Co4Zr3Si4 (#71) (-0.8% biaxial strain in the (001) plane) was studied in DFT (r2SCAN), where its longest Si–neighbour distance in the first coordination sphere equals 2.777 Å and its relative change in the (001) interplanar spacing equals 0.495 %.

NiCoGeSi (#6) (+0.5% biaxial strain in the (001) plane) was studied in DFT (r2SCAN), where its longest Si–neighbour distance in the first coordination sphere equals 2.380 Å and its relative change in the (001) interplanar spacing equals -0.460 %.

Within DFT (r2SCAN), RhLaSi2 (#63) is found to have a longest Si–neighbour distance in the first coordination sphere of 2.500 Å.

Within DFT (r2SCAN), X2-yttrium monosilicate (+1.5% biaxial strain in the (010) plane) is found to have a longest Si–neighbour distance in the first coordination sphere of 1.648 Å and a relative change in the (010) interplanar spacing of -0.699 %.

Si6CSn4Ge (#1) (at 4 GPa) was studied in DFT (r2SCAN), where its longest Si–neighbour distance in the first coordination sphere equals 2.611 Å and its volume change equals -4.561 %.

Within DFT (r2SCAN), Cu2SiSe3 (#9) (+0.75% biaxial strain in the (010) plane) is found to have a longest Si–neighbour distance in the first coordination sphere of 2.421 Å and a relative change in the (010) interplanar spacing of -0.531 %.

Ca3SiO (#74) was studied in hybrid DFT (HSE06), where its longest Si–neighbour distance in the first coordination sphere equals 3.582 Å.

Al8SiCN4S2 (#38) was studied in DFT (r2SCAN), where its longest Si–neighbour distance in the first coordination sphere equals 2.288 Å.

Fe14MnSi (#65) (+1.5% uniaxial strain along [100]) was studied in DFT (PBEsol), where its longest Si–neighbour distance in the first coordination sphere equals 2.416 Å and its average Poisson strain equals -0.555 %.

Within DFT (r2SCAN), Ge5Si7C4 (#6) (at 15 GPa) is found to have a longest Si–neighbour distance in the first coordination sphere of 2.302 Å and a volume change of -9.946 %.

Within DFT (r2SCAN), Ba3Ge2Si2 (#71) is found to have a longest Si–neighbour distance in the first coordination sphere of 2.495 Å.

Within r²SCAN+rVV10, PdSiSe3 (#12) (+1% uniaxial strain along [100]) is found to have a longest Si–neighbour distance in the first coordination sphere of 2.305 Å.

Within DFT (r2SCAN), HfNb2Pd15Si3 (Cmmm) (-0.8% uniaxial strain along [010]) is found to have a longest Si–neighbour distance in the first coordination sphere of 2.453 Å and an average Poisson strain of 0.256 %.